Simulation summary

Calculations on the aqueous deprotonation reaction [Fe(CH2N5)(H2O)5]⁺ → [Fe(CH2N5)(OH)(H2O)4] + H⁺ (ligand, in any protonation state: 5-aminotetrazolate) with PBE0-D3(BJ)/SMD//B3LYP-D4 with no outer waters and a literature proton hydration energy (remark: the same calculation in ωB97M-V/SMD missed its lab check; the method's mean absolute error on like measurements is 4.1 log units) yield a pKa (25 °C) of 11.3. Calculations on the Bi_3 cluster on the clean wurtzite ZnO(10-10) surface (unreacted with the surface) with r²SCAN+rVV10 (remark: this method missed its lab check) yield an energy of the non-flat (heaped or upright) geometry referenced to the flat-lying geometry of 0.90 eV. With binary-encounter-Bethe (BEB) theory on G0W0 levels//ωB97X-D3(BJ), we obtain for gaseous Mo(CO)(NO) (name: carbonyl(nitrosyl)molybdenum) (remark: not checked against measurements; a ground state's spin is unsure) a total electron ionization cross section at 8 eV of 0.205 Å², a total electron ionization cross section at 10 eV of 1.25 Å², a total electron ionization cross section at 12 eV of 2.37 Å², a total electron ionization cross section at 15 eV of 3.80 Å², a total electron ionization cross section at 20 eV of 6.48 Å² and a total electron ionization cross section at 30 eV of 10.1 Å². Calculations on a C atom (in C6H16HfN2; bonded to 3 H and C; C-C 1.52 Å) of the adsorbed product of the step O-H* + O-Hf(NEtMe)3* → (O)2Hf(NEtMe)2* + HNEtMe (earlier: Hf(NEtMe)4 binds at O-H and loses NEtMe as HNEtMe) on hydroxylated monoclinic ZrO2(001) surface (7.5 bridging OH/nm²) (coverage 0.93 per nm²) with r²SCAN ΔSCF on r²SCAN+rVV10 geometries (remark: not checked against measurements; the product may have lower forms) yield a BE(C 1s) − BE(C 1s of C bonded to 3 H and one C in Hf(NEtMe)4 gas) of 0.01 eV, an initial-state component of the C 1s core-level binding energy shift, referenced to C bonded to 3 H and C in isolated gas-phase Hf(NEtMe)4 of 0.86 eV and a final-state effect on the carbon 1s binding-energy shift relative to carbon bonded to 3 H and C in gas-phase Hf(NEtMe)4 of -0.85 eV. Calculations on polar orthorhombic (Pca21) Hf0.5Zr0.5O2 with Mg on 6.25% of the cation sites and compensating vacancies on 3.12% of the O sites ((001) film at 0% biaxial strain, one quasi-random Hf15Zr15Mg2O62 cell, uniform polarization reversal with oxygen crossing the cation planes, through Pbcm) with DFT (PBEsol) (remark: not checked against measurements) yield an energy barrier to polarisation reversal, ΔE_b of 158.7 meV per formula unit, a total energy change on polarization reversal with the dopant configuration frozen of 17.1 meV per formula unit and a spontaneous polarization P_s (half the switched charge along c) of 68.9 μC/cm². With rev-vdW-DF2, we obtain for the reaction Mo(C6H6)2* → Mo(cyclo[CCHCHCHCHCH])(C6H6)* + H* on Mo(321) precovered with 1.2 C6H6 per nm² (1.67 nm² cell) (remark: this method missed its lab check on clean surfaces' barriers; the clean surface was searched harder than the layer; DFT didn't follow the whole path) a coverage-induced shift of the transition-state energy from its clean-surface value, both relative to the gas phase of 0.78 eV. With HSE06 hybrid DFT, we obtain for vacancy-compensated La-doped Pca2₁ HfO2 (La on 12.5% of cation sites, vacancies on 3.12% of O sites) with the dopants filling adjacent cation planes normal to b in turn (stress-free, Hf28La4O62 cell) (remark: not checked against measurements) an average ion-clamped dielectric constant ε_∞ of 4.34. Calculations on a freestanding (-111)-oriented monoclinic HfO2 (P21/c) thin film with a thickness of 6 cation layers (with 2 H2O taken up on each face, doped with 1 La for Hf and 1 interstitial H per 44 Å² cell, dopants in the outermost cation layer) with LDA on r²SCAN+rVV10 geometries (remark: not checked against measurements; sensitive to the arrangement of H) yield a change in vacuum-level offset upon doping (face nearer the dopants minus far face) of -0.18 eV. Calculations on a single F-for-O substitution in amorphous-phase InGaZnO4 (at an O site originally bonded to Ga at 1.86 Å, Zn at 1.97 Å, In at 2.21 Å, Fermi level at the conduction band minimum, against ½F2 and ½O2) with HSE06 hybrid DFT (remark: a learned potential made the glass; not checked against measurements; one site in one model; includes a lasting rearrangement of the glass) yield a defect formation energy, q = +1 of -0.73 eV. With r²SCAN+rVV10, we obtain for the band of the scissor of NH2 bonded to Hf (2 modes per cell) at the reacting site after the step N-H* + N-Hf(NH2)3* → (N)2Hf(NH2)2* + NH3 (earlier: HfCl4 binds at N-H and loses Cl as HCl, then NH3 replaces the grafted group's Cl with NH2, releasing HCl (three times)) on NH2/H-terminated AlN(10-10) (one NH2 on each surface Al, one H on each surface N) (0.9 nm² cell) (remark: not checked against measurements; the product may have lower forms) an infrared band strength per cell for out-of-plane polarisation of 28 km/mol. Calculations on a single S adatom on the adsorbate-free W-terminated WC(0001) face with RPBE (remark: the same calculation in r2SCAN+rVV10 missed its lab check on barriers) yield a lowest hopping diffusion barrier of 0.768 eV. Calculations on a free-standing (0001) La2O3 slab (hexagonal, P-3m1) comprising 4 cation layers (indexed on a 3.9 × 3.9 × 6.1 Å cell, 2×2 cell, with 1 × (3 O replaced by 2 N) on each face per 53 Å² cell) with r²SCAN+rVV10 (remark: the same calculation in HSE06 missed its lab check; the k-mesh can miss a band edge) yield an ionization energy from the bulk VBM averaged over both surfaces of 5.38 eV. Calculations on the B–Al complex (B_Si–Al_Si) in sinoite (Si2N2O) (charge 0, spin 1, about C1 symmetry, nucleus: B with 1 O at 1.44 Å and 3 N at 1.54 to 1.66 Å, part of the defect, 1.58 Å from the atom with the most spin) with HSE06 hybrid DFT (remark: in a test radical the isotropic part was over 25% off the all-electron value) yield a smallest-magnitude ¹¹B A-tensor principal component of -14.6 MHz, an intermediate-magnitude principal value of A(¹¹B) of -17.0 MHz, a largest-magnitude principal value of the ¹¹B hyperfine tensor of -18.4 MHz and a core-polarization correction to the ¹¹B Fermi-contact hyperfine coupling of 1.85 MHz. Calculations on an ordered monolayer of the alcohol C12H26O (R-OH → RO* + ½ H2, R = dodecyl) on clean Pt(111) (5 molecules per nm², 1 per cell) with optB88-vdW on rev-vdW-DF2 geometries (remark: not checked against measurements; noisy by about 0.05 eV) yield a substrate work function before coating of 5.99 eV. Calculations on SiCl4 on Si-terminated CoSi2(111) with a preadsorbed CH2CHCH2 density of 6.3 × 10¹⁴ cm⁻² (1.12 nm² cell) with rev-vdW-DF2 (remark: the surface itself rearranges; the search may have missed a lower arrangement of the layer) yield a maximum Cl-Si bond length within the adsorbate of 2.04 Å. With DLPNO-CCSD(T)/CBS//B3LYP-D4 plus ωB97M-V/SMD solvation, we obtain for the aqueous cleavage of the Si-Si bond of Si(OH)3-SiH2F (a cluster model of silicon) by F⁻ (3 further explicit waters, etchant at 1 mol/L, associative path) (remark: this method missed its lab check) a Gibbs free energy barrier at 25 °C (largest rise from the reactants or any preceding minimum) of 52.1 kJ mol⁻¹ and a log10 of the Eyring rate constant per bond (s⁻¹) at 25 °C and 1 M etchant of 3.7. Calculations on a Ge dangling bond back-bonded to three Ge atoms near the SiO2/Ge(001) interface (0.7 Å into the Ge from interface 1, total charge 0, reaction: Ge• + NH3 → Ge-NH2 + H) with RPBE + transition-state theory with a kT/h prefactor (remark: one path at one site in one model; the released atom ends up bonded, not free; the bonds that change differ from those named; the end differs between HSE06 and r2SCAN; not checked against measurements) yield a log10 of the ZPE-corrected reverse rate constant in s⁻¹ at 125 °C of 1.8 and a log10 of the ZPE-corrected reverse rate constant in s⁻¹ at 400 °C of 6.6. With r²SCAN+rVV10, we obtain for the band of the antisymmetric B-H stretch of BH2 bonded to Si (one mode per cell) at the reacting site after the step BH3(g) → BH2* + H* (at two neighbouring top atoms (bare Si and bare Si)) on H-terminated Si(111) (apart from the reaction site) (1.2 nm² cell) (remark: the product may have lower forms) a mean bond distance of the stretching bonds of 1.194 Å and an interatomic force constant along the bond axis, from the Cartesian Hessian of 22.1 eV/Å². With optB88-vdW//rev-vdW-DF2, we obtain for the reaction Cu(C2H4)* → Cu* + C2H4* on Al/Cu-terminated θ-CuAl2(101) (remark: the same calculation in rev-vdW-DF2 missed its lab check) an activation barrier relative to the adsorbed reactant of 0.48 eV. With DFT (PBEsol), we obtain for a single N adatom on Ir(110) an adatom–Ir bond length (shortest) at the lowest-barrier diffusion transition state of 1.67 Å, a saddle-point height over the outermost atom of the clean surface, lowest-energy hopping path of 1.79 Å, a Bader charge at the transition state for the most favourable hop of -0.48 e and a magnitude of the adatom's Hirshfeld spin moment at the transition state of the lowest-barrier hop of 0.00 μ_B. With r²SCAN ΔSCF on HSE06 geometries, we obtain for an Al atom (bonded to 5 O at 1.80 to 1.98 Å; 2.0 Å from the defect's centre; at the interface) at an O vacancy (charge +2; 0.1 Å into the amorphous Al2O3 from the interface) in a stack of amorphous Al2O3 on amorphous InGaZn4O7 (remark: atoms' shifts narrowly missed their lab check; one small model of the interface; includes a wider rearrangement of the stack; the frozen core made Al's shifts 12% off in test molecules) an Al 2p core-level shift (CLS) referenced to the same atom in the defect-free cell of 0.86 eV. Calculations on the etch reaction ScF3(s) + 2 THF(g) → ScF3(THF)2(g) of bulk ScF3 in Pm-3m with r²SCAN+rVV10 yield an overall reaction energy per removed atom of 1.21 eV. With harmonic transition-state theory on RPBE//rev-vdW-DF2, we obtain for the elementary step SiH3Cl* → SiH3* + Cl* on NiSi(111) (Ni/Si termination, PF3 precoverage 2.6 nm⁻²) (1.16 nm² cell) a log10 of the site-normalized backward rate constant in s⁻¹ at unit coverages, 300 °C of -5.2. Calculations on the reaction Al(N(CH3)2)2* + ZrBr4* → Al(N(CH3)2)2Br* + ZrBr3* on Al-terminated D023-ZrAl3(110) with harmonic transition-state theory on rev-vdW-DF2 (remark: this method missed its lab check on barriers) yield a base-10 logarithm of the per-site forward rate constant in s⁻¹ at 200 °C and unit coverages of 6.4, a base-10 logarithm of the per-site forward rate constant in s⁻¹ at 300 °C and unit coverages of 7.5, a base-10 logarithm of the per-site forward rate constant in s⁻¹ at 400 °C and unit coverages of 8.3 and a log10 of the site-normalized backward rate constant in s⁻¹ at unit coverages, 300 °C of 10.6.